DFT results

crystal  space group  system  method  result
monoclinic Tl$_{3}$BS$_{3}$  P2$_{1}$/m  -  r²SCAN  lattice vibrational free energy at 50 K 33 meV atom⁻¹; lattice vibrational free energy at 100 K 23 meV atom⁻¹; lattice vibrational free energy at 200 K -9 meV atom⁻¹; lattice vibrational free energy at 298 K -50 meV atom⁻¹; lattice vibrational free energy at 600 K -219 meV atom⁻¹; lattice vibrational free energy at 1000 K -501 meV atom⁻¹
monoclinic calcium orthovanadate  C2/m  valence-band holes  r2SCAN + spin-orbit coupling  Seebeck coefficient S at T = 300 K and doping concentration 1e+18 cm⁻³ 689 uV/K; Seebeck coefficient S at T = 300 K and doping concentration 1e+19 cm⁻³ 491 uV/K; Seebeck coefficient S at T = 300 K and doping concentration 1e+20 cm⁻³ 295 uV/K; Seebeck coefficient S at T = 300 K and doping concentration 1e+21 cm⁻³ 122 uV/K